According to DFT (r2SCAN), a (110)-oriented tetragonal RuPt5Pd4 surface (P4/mmm, no. 123) (7.7 Å film) has a γ_surf of 2.07 J m-2.

At the BEEF-vdW level, the neutral silicon vacancy in triclinic Y6Si2SbTe3 (P-1, no. 2) (36-atom cell, from the pure elements) (remark: doubtful: it includes the strain energy of another functional's geometry) shows a defect formation energy of 2.53 eV.

According to PET-OMat-S (machine-learned potential), a (100)-oriented tetragonal Y2Pd2In surface (P4/mbm, no. 127) (11.5 Å film) has a γ_surf of 1.16 J m-2.

According to hybrid DFT (HSE06), tetragonal CeNi9Si2 (I4_1/amd, no. 141) has a DOS near EF (about ±0.4 eV) of 0.472 states/eV per atom.

At the DFT (LDA) level, a tin substitutional on aluminum in tetragonal AgAlSiO4 (I-4, no. 82) (1 in 5) (remark: doubtful) shows a net spin magnetisation per cell of 0.462 μB and a highest spin magnetic moment among all atomic sites of 0.131 μB.

At the DFT-PBEsol level, a (010)-oriented orthorhombic Ca3Ga2Ge2 surface (Immm, no. 71) (6.7 Å film) (remark: doubtful) shows a DOS near EF (about ±0.2 eV) of 0.513 states/eV per atom.

According to DFT (r2SCAN), the neutral nitrogen vacancy (site 1 of 5) in monoclinic Ta5WCN5 (Pm, no. 6) (24-atom cell) has a DOS near EF (about ±0.4 eV) of 0.225 states/eV per atom.

According to HSE06+D3(BJ), monoclinic ordered MoS1.4Se0.2Te0.4 (Cm, no. 8) has a theoretical minimum direct band gap of 1.858 eV and an orientationally averaged effective hole mass (harmonic average) of 0.873 m0.

At the N12-SX level, a (010)-oriented monoclinic ordered In0.25Al0.75P0.75As0.25 surface (Cm, no. 8) (9.9 Å film) shows a theoretical energy band gap of 1.67 eV.

At the HSE06+D3 level, an ultrathin sheet of orthorhombic AgHS (Aem2, no. 39) (2 layers) shows a theoretical minimum direct band gap of 3.407 eV and an orientationally averaged effective hole mass (harmonic average) of 0.444 m0.

According to hybrid DFT (HSE06), a titanium substitutional on chromium in a sheet of CrI3 (1 in 8) has an electron affinity (EA) of 4.41 eV.

At the hybrid DFT (HSE06) level, the (010) surface of KNa2P (Pmmn) (12.8 Å film) shows an electron affinity (EA) of 1.98 eV.